DFT results

An N atom (in C4H12N2Zr; bonded to 2 C and Zr; accepting an H bond from O) of the adsorbed product of the step O-H* + O-Zr(NMe2)3* → (O)2Zr(NMe2)2* + HNMe2 (earlier: Zr(NMe2)4 binds at O-H and loses NMe2 as HNMe2) on hydroxylated monoclinic ZrO2(-111), with 4.5 bridging OH per nm² (coverage 0.75 per nm²) was studied in r²SCAN ΔSCF on r²SCAN+rVV10 geometries (remark: its lab check passed, but had no case like this; the product may have lower forms), where its N 1s core-level binding energy (CLBE, from the surface's pre-adsorption vacuum level, aligned to one measured peak) equals 402.31 eV.
Within r²SCAN with semicore states, an O atom (bonded to 1 In and 2 Ga at 1.83 to 2.21 Å) in indium gallium oxide (amorphous, 1 In per 5 Ga) (non-defective cell, melt-quench realization 4) (remark: such values missed their lab check; a learned potential made the glass) is found to have an oxygen-17 quadrupolar coupling C_Q of -4.36 MHz.
The band of the symmetric Hf-N stretch of N bonded to two C and Hf (mixed with the rock of CH3 bonded to N; symmetric N-C stretch of CH3 bonded to N; one mode per cell) at the reacting site after the step Si-H* + Hf(NMe2)4 → Si-Hf(NMe2)3* + HNMe2 on H-terminated 4H-SiC(0001) (one H per surface Si atom) (supercell cross-section 1.0 nm²) was studied in r²SCAN+rVV10 (remark: the product may have lower forms), where its harmonic normal-mode frequency equals 552 cm-1 and its harmonic vibrational frequency upon H-to-D isotopic substitution equals 484 cm-1.
The reaction ZnEt2 → ZnEt* + Et* (dissociative adsorption) on bare GaN(10-10) (slab area 0.99 nm² per cell) was studied in r²SCAN+rVV10, where its new Zn-N bond length in the product equals 1.86 Å and its new C-Ga bond length in the product equals 1.98 Å.
Within harmonic transition-state theory on optB88-vdW//rev-vdW-DF2, the reaction AlH(CH3)2* → AlH(CH3)* + CH3* on Al-terminated Al3Ti(110) precovered with 10.0 Cl per nm² (1.4 nm² cell) (remark: the same calculation in rev-vdW-DF2 missed its lab check on clean surfaces' barriers; the layer has a lower arrangement that the search missed; the surface itself rearranges; may include a further rebuilding of the surface; any barrier to entering the layer is left out; only an estimate, as no saddle converged) is found to have a log10 of the reactive uptake coefficient at 300 °C, excluding site blocking by the layer of -3.5.
Within DFT-HSE06, La_Ba in rhombohedral BaTiO₃ (R3m) (using elemental reference phases for the atomic chemical potentials) (remark: a hybrid suits this metal reservoir poorly; not checked against measurements) is found to have a midgap formation energy of -2.46 eV, a favoured charge state with the Fermi energy at the middle of the band gap of 1 e and an E_form at the VBM (q = +1) of -4.54 eV.
Within PBEsol ΔSCF on r²SCAN+rVV10 geometries, an F atom (bonded to Mo; F-Mo 1.82 Å; one of 4 alike) of intact adsorbed MoF6 on surface-fluorinated (1̄11)-oriented monoclinic HfO₂ (fluorine areal density 18.3 nm⁻²) (surface coverage 0.76 nm⁻²) (remark: not checked against measurements; the surface is metastable, as it has a lower form; a bond of the surface opens; less sure, as electrons probably drifted into a level that the hole pulls down) is found to have a chemical shift ΔE_b of the fluorine 1s binding energy relative to fluorine bonded to molybdenum in MoF₆ vapour of -0.14 eV.
Within PBEsol on rescaled r²SCAN geometries, the H_i-N_i defect pair in hexagonal Ru (P6₃/mmc) (96-site supercell, H–N distance 4.72 Å, no shared host neighbors, H coordinated by 6 Ru and N by 6 Ru) (remark: not checked against measurements) is found to have an E_b (positive if bound) of -0.029 eV.
the abstraction reaction Nb(CH₃)₃Cl₂ + H → Nb(CH₂)(CH₃)₂Cl₂ + H₂ in the gas phase was studied in PBE0-D3(BJ)//ωB97X-D3(BJ) (remark: the same calculation in ωB97M-V missed its lab check on transition metals' reaction enthalpies; a species has a lower, rearranged form), where its 298 K reaction enthalpy equals -24.2 kJ mol⁻¹.
The reaction O-H* + Zr(NMe2)4 → O-Zr(NMe2)3* + HNMe2 (first ligand exchange) on a-InGaZnO₄ slab with a surface OH concentration of 6.9 per nm² (slab area 1.16 nm² per cell) was studied in r²SCAN+rVV10 (remark: one patch of a glass that a learned potential made), where its new Zr-O bond length in the product equals 2.14 Å.
polar orthorhombic (Pca21) HfO2 with uncompensated vacancies on 3.12% of the O sites (clamped to the polar phase's (001) plane at +2% biaxial strain, in its own lowest orientation, Hf32O62 cell) was studied in DFT-PBEsol (remark: not checked against measurements), where its calculated E_g (counting any defect levels) equals 1.24 eV.
Bi_Ta in trigonal N1 Ta2 (P3̄1m) was studied in PBEsol on r²SCAN geometries (remark: not checked against measurements), where its solution energy of Bi relative to bulk Bi and bulk Ta equals 5.33 eV.
Within ωB97M-V/SMD//B3LYP-D4, the intermediate in the aqueous cleavage of the Y-O bond of Y(OH)2(H2O)-OSi(OH)3 (a cluster model of a silicate of Y) by HF (3 further explicit waters, etchant at 1 mol/L, a path on which the metal first binds the new group; at this point: with the bond whole and a new group other than water on the metal) is found to have a Wiberg bond order between the central Y and the leaving O of 0.60, an IAO charge on the central Y atom of 1.44 e, a net atomic charge of the leaving O from IAO population analysis of -1.01 e and a WBI(Y–F, new bond) of 0.61.
Within r²SCAN+rVV10//rev-vdW-DF2, the loss of one H atom from adsorbed CH₃CH(CH₃)OH to the Rh(111) surface, leaving CH₃C(CH₃)OH* and H*, at a chlorine precoverage of 6.0 atoms per nm² (cell cross-section 1.01 nm^2) (remark: the same calculation in rev-vdW-DF2 missed its lab check on clean surfaces' barriers; the barrier may be too high, as the path starts above the reactants' lowest state; the barrier may be too low, as DFT didn't follow the whole path; the slab's lower magnetic state isn't used) is found to have an activation energy (E_a) relative to the adsorbed reactant state of 1.17 eV.
Within r²SCAN-D4//ωB97X-D3(BJ), the gas-phase oxidative addition RhCp + SiHCl3 → RhH(SiCl3)Cp (remark: the same calculation in ωB97M-V missed its lab check on transition metals' reaction enthalpies; an atom bridges the metal and another atom in the product) is found to have a 298 K reaction enthalpy of -252.9 kJ mol⁻¹.
a wurtzite Zn₀.₆₇Mg₀.₃₃O(0001) film sandwiched between C-terminated TaC(111) electrodes under short-circuit conditions (abrupt single-domain model, film of 8 cation layers, zigzag-chain ordering of the minority cation, NaCl-type TaC coherently strained to the film, at the interface where P points from the electrode into the film) was studied in r²SCAN+rVV10 (remark: not checked against measurements), where its areal density of Mg(film)–Ta(electrode) contacts equals 11.0 per nm², its d_min(Mg_film–Ta_electrode) equals 3.54 Å and its average Mg–Ta contact length (Mg in the film, Ta in the electrode) equals 3.56 Å.
Within r²SCAN with half a core hole, an O atom (neighbours Ga at 1.83 Å (which has 4 O), Zn at 1.97 Å (4 O), In at 2.20 Å (6 O)) in amorphous In-Ga-Zn oxide (In:Ga:Zn = 1:3:2) (defect-free, quenched sample 8, 1 eV broadening, energy scale calibrated to ZnO's measured peak) (remark: not checked against measurements; a learned potential made the glass) is found to have a X-ray absorption cross-section σ at O K-edge peak 1 of 3 of 1.20 Mb, an O K-edge absorption cross section at the 2nd of 3 peaks of 0.90 Mb and a maximum cross-section of the 3rd of 3 peaks in the O K-edge absorption spectrum of 0.59 Mb.
Within rev-vdW-DF2//r²SCAN+rVV10, the reaction Si-H* + InMe3 → Si-InMe2* + CH4 (ligand exchange on a hydrogen-ended surface) on H-passivated Si(110) with a single H on every outermost Si atom (slab area 1.25 nm² per cell) (remark: not checked against measurements) is found to have an adsorption energy E_ads of the reactant (negative = exothermic) of -0.45 eV, a final-state energy with the by-product desorbed, referenced to the isolated reactants of -1.20 eV, a reaction energy ΔE from non-interacting reactants to adsorbed products, desorption not included of -1.30 eV and a desorption energy of the gaseous byproduct of 0.09 eV.
Within LAK ΔSCF on r²SCAN geometries, an O atom (bonded to 2 Hf at 2.09 to 2.10 Å and 2 Zr at 2.16 to 2.49 Å; 2.4 Å from the defect's centre; 3.5 Å into the orthorhombic Hf0.5Zr0.5O2 from the electrode's outer plane that the polarization points towards) at an O vacancy (4.1 Å into the orthorhombic Hf0.5Zr0.5O2 from the electrode's outer plane that the polarization points towards) in a stack of W(001)/orthorhombic Hf₀.₅Zr₀.₅O₂/W(001) stack (remark: atoms' shifts narrowly missed their lab check; one small model of the interface) is found to have an O 1s binding energy shift with respect to the same atom without the defect of 0.05 eV.
Within optB88-vdW//rev-vdW-DF2, adsorbed Al(CH₃)₃ on IrAl(110) (mixed Al/Ir termination, CH₃ precoverage 7.8 nm⁻²) (cell cross-section 1.02 nm^2) (remark: the same calculation in rev-vdW-DF2 missed its lab check on clean surfaces; an adsorbed state may be short-lived; a bond is so stretched that an adsorbate may be little more than its pieces; it binds differently on the clean surface) is found to have an adsorption energy difference from the bare surface (positive if weaker) of 1.13 eV.
Within RPBE//r²SCAN+rVV10, the etch step (*Si)SiCl3 + H(g) → *Si• + SiHCl3(g) (H• breaking the last Si-Si back bond; once the site has reacted with 2 Cl2) on (100)-(2×1) Si₀.₅Ge₀.₅ with one Cl on each dimer atom (one Si at the site starts with bonds of 2.05, 2.06 and 2.06 Å to Cl and 2.46 Å to another Si, simulation cell of 1.22 nm²) (remark: r2SCAN+rVV10 missed its lab check on barriers; includes the strain of a crowded layer; one random arrangement of the alloy; semilocal DFT tends to lower or remove radicals' barriers; the saddle covers only part of the step) is found to have an activation energy from the adsorbed state of 0.40 eV, an energy of the transition state relative to the isolated reactants of 0.47 eV, a barrier for the reverse step, starting from the adsorbed products of 5.16 eV and a maximum energy climb along the path through desorption, from any state to a later one of 0.47 eV.
wet-etch cleavage of the Hf–O bond of Hf(OH)₃–OZr(OH)₃ (doped/mixed HfO₂ cluster model) by HF(aq) with H₃O⁺(aq) (with 3 extra waters treated explicitly, 1 mol L⁻¹ preassembled etchant, metal first coordinates the incoming group) was studied in PBE0-D3(BJ)/SMD//B3LYP-D4 (remark: this method missed its lab check; the metal has fewer neighbors than in many solids, so may react far more easily than its film; the metal may hold too few waters; ωB97M-V's barriers on metals are below measured ones; forms with a further bridge, which can be much lower, were left out), where its log10 k (Eyring, per bond, k in s⁻¹, 25 °C, 1 M preassociated etchant) equals 2.2.
Within HISS, a Si vacancy near the interface of SiO2 on 4H-SiC(1-100) (5.5 Å into the 4H-SiC from interface 1, at a site bonded to 4 C) (remark: one site in one model; the defect moves or rebonds away from this site; the same calculation in HSE06 missed its lab check) is found to have an E(+2/+1) − E_V in terms of the 4H-SiC valence band edge of 1.45 eV, an E(+1/0) − E_V in terms of the 4H-SiC valence band edge of 2.37 eV and an E(0/-1) − E_V in terms of the 4H-SiC valence band edge of 2.27 eV.
Within RPBE//rev-vdW-DF2, SiH2CH3 adsorbed on Si-terminated IrSi(011) (axes b < a < c) precovered with 4.4 PF3 per nm² (1.57 nm² cell) (remark: the same calculation in rev-vdW-DF2 missed its lab check on clean surfaces) is found to have a formation energy referenced to gas-phase CH₄, SiH₄ and H₂ of 0.89 eV and an adsorption energy difference from the bare surface (positive if weaker) of 1.47 eV.